First-principles data

Within DFT (r2SCAN), SnPd2Au (I-4m2, No. 119) (on the lattice of AuAg2Sn) is found to have a resistivity times mean free path, ρλ (in the basal plane) of 9.099 10⁻¹⁶ Ω m² and a resistivity times mean free path, ρλ (along c) of 9.445 10⁻¹⁶ Ω m².

Li6SrF8 (R-3, No. 148) was studied in r2SCAN+D3(BJ) (remark: doubtful: it includes the strain energy of another functional's geometry), where its formation energy equals -3.33 eV/atom.

V6CN2 (P312, No. 149) was studied in hybrid DFT (HSE06), where its volume equals 10.2 Å³/atom.

Within PET-OMat-S (machine-learned potential), Ga2CdSe3Te (P1, No. 1) is found to have a volume of 28.8 Å³/atom.

RuHfI6 (P-31m, No. 162) (-1.5% biaxial strain in the (0001) plane) was studied in HISS, where its theoretical band gap equals 2.92 eV.

MoBa3O6 (C2/m, No. 12) was studied in r2SCAN+D3(BJ)-ATM (remark: doubtful: it includes the strain energy of another functional's geometry), where its formation energy equals -2.83 eV/atom.

Within DFT (r2SCAN), Zn2NiCo (P4/mmm, No. 123) is found to have a lowest optical phonon at the zone centre (negative if imaginary) of 155.3 cm⁻¹.

Within DFT-PBEsol, Si3C (P-4m2, No. 115) (+1.6% biaxial strain in the (001) plane, other dimensions held) (remark: doubtful) is found to have a resistivity from phonons at 300 K (in the basal plane) of 45.73 μΩ cm, a resistivity from phonons at 300 K (along c) of 82.53 μΩ cm, an electron-phonon coupling constant λ of 0.149 and an electrons' mean free path at 300 K of 14.84 nm.